Simulation summary

mBJ run on Ga2S3 (space group I4_1md, No. 109), -1% [001] uniaxial strain finished: direction-averaged hole mass m_h (harmonic mean) = 0.920 m0
HSE06+D3(BJ) run on C4H5N3O5 (space group P-1, No. 2), -3.6% biaxial (001) strain at constant perpendicular cell length (remark: doubtful) finished: direction-averaged hole mass m_h (harmonic mean) = 4.306 m0
r2SCAN run on Ba2GeSe4 (space group P2_1/m, No. 11), biaxially strained by +1% in the (100) plane finished: direction-averaged hole mass m_h (harmonic mean) = 0.512 m0, strain energy = 0.764 meV/atom, avg. in-plane stress (+ = tension) = 0.419 GPa
rev-vdW-DF2 run on I2SSr2 (space group P-3m1, No. 164) finished: direction-averaged hole mass m_h (harmonic mean) = 0.672 m0, shear modulus (VRH average) = 10.49 GPa, Hill Young's modulus E_H = 26.62 GPa, elastic stiffness constant C11 = 43.22 GPa, elastic stiffness constant C12 = 12.54 GPa